DFT results

## Pd3Cd in Pm-3m
LAK results
remark: doubtful
mean Fermi velocity: 3.216 10⁵ m/s

## intermetallic Ti3Sn in Pm-3m, No. 221
GGA-PBEsol results
remark: doubtful
mean Fermi velocity: 1.914 10⁵ m/s